Calculated properties

Formula, Theory, Remark, Result
BF₃(a) → BF₂(a) + F(a) on the Ru(0001) facet, rev-vdW-DF2, this method missed its lab check, activation barrier from the adsorbed reactant 0.67 eV; energy of the transition state relative to the gas-phase reactant 0.47 eV
CH₂CCH(a) → CH₂CC(a) + H(a) on the Mo(111) facet, RPBE//rev-vdW-DF2, -, activation barrier from the adsorbed reactant 0.53 eV
CHCCHC(a) → CCHCC(a) + H(a) on the Ir(211) facet, rev-vdW-DF2, this method missed its lab check, activation barrier from the adsorbed reactant 1.07 eV
reaction RhCp(CO)* → Rh(CO)* + (Cp)* on Rh(111), RPBE//rev-vdW-DF2, DFT didn't follow the whole path, activation barrier from the adsorbed reactant 0.36 eV